{"compound": "(100) BaCu2S2 surface", "space_group": "I4/mmm", "system": "7.7 Å thick", "method": "rSCAN", "E_vac − E_VBM [eV]": 3.85}
{"compound": "(110) Ta2O5 surface", "space_group": "Cmmm", "system": "7.3 Å thick", "method": "RPBE", "E_vac − E_VBM [eV]": 6.46}
{"compound": "InTaP2Br2", "system": "atomically thin sheet", "method": "PBE", "E_vac − E_VBM [eV]": 5.79}
{"compound": "SnPtS4", "system": "atomically thin sheet", "method": "r2SCAN", "E_vac − E_VBM [eV]": 6.37}
{"compound": "BiSbSe3", "system": "sheet", "method": "WC", "E_vac − E_VBM [eV]": 5.68}
{"compound": "(11-20) SnGe4STe4 surface", "space_group": "R3m", "system": "8.4 Å thick", "method": "WC", "E_vac − E_VBM [eV]": 4.75}
{"compound": "BiSbTe3", "system": "substitutional S on the Te site (S_Te) (next to 1 Bi and 2 Sb) in a sheet, 1/12 substitution", "method": "PBE", "remark": "doubtful", "E_vac − E_VBM [eV]": 5.36}
{"compound": "MoO3-II", "space_group": "P21/m", "system": "sheet, 2 layers", "method": "rVV10", "E_vac − E_VBM [eV]": 8.55, "observed": "MoO3 (Pnma): ionisation energy 9.5 eV"}
{"compound": "(110) SnSSe surface", "space_group": "I41md", "system": "10.6 Å thick", "method": "r2SCAN", "E_vac − E_VBM [eV]": 6.01}
{"compound": "(100) BaLiTeF surface", "space_group": "P4/nmm", "system": "4.5 Å thick", "method": "PBE", "E_vac − E_VBM [eV]": 4.77}
{"compound": "(11-20) Ga2AlAs3 surface", "space_group": "P3m1", "system": "6.1 Å thick", "method": "LDA", "E_vac − E_VBM [eV]": 5.26}
{"compound": "(001) rock-salt PbS surface", "system": "15.0 Å thick", "method": "PBE", "E_vac − E_VBM [eV]": 4.37, "observed": "PbS (Fm-3m): ionisation energy 5 eV (photoemission threshold)"}
{"compound": "(311) cubic SrF2 surface", "system": "13.9 Å thick", "method": "HSE06", "remark": "doubtful: the cell's symmetry or starting geometry may have kept it from a lower structure", "E_vac − E_VBM [eV]": 8.31, "observed": "SrF2 (Fm-3m): ionisation energy 10.96 eV (printed as work function, counted from valence band top)"}
{"compound": "CsCl", "system": "thin (110)-oriented layer, thickness ≈ 14 Å, F substituted for the outermost Cl", "method": "PBE", "E_vac − E_VBM [eV]": 4.30}
{"compound": "(100) Cd4ZnS3Se2 surface", "space_group": "Imm2", "system": "6.2 Å thick", "method": "r2SCAN", "E_vac − E_VBM [eV]": 6.05}
{"compound": "Hf2ZrS6", "system": "atomically thin sheet", "method": "RPBE", "E_vac − E_VBM [eV]": 6.28}